Simulation summary

Calculations on the band of the rock of CH3 bonded to Si (mixed with the antisymmetric Si-C stretch of CH3 bonded to Si; the 3rd highest in wavenumber of 3 such; 2 modes per cell) at the reacting site before the step O-SiMe3* + MoO2Cl2 → O-MoO2Cl* + SiMe3Cl (earlier: SiMe3(NMe2) binds at O-H and loses NMe2 as HNMe2) on Q³ α-cristobalite SiO$_2$(101) surface (4.9 SiOH nm⁻²) (cell area 1.6 nm²) with rev-vdW-DF2 (remark: such values missed their lab check in r2SCAN+rVV10; less sure, as it couples to atoms that were held) yield a harmonic wavenumber (intensity-weighted mean) of 659 cm-1.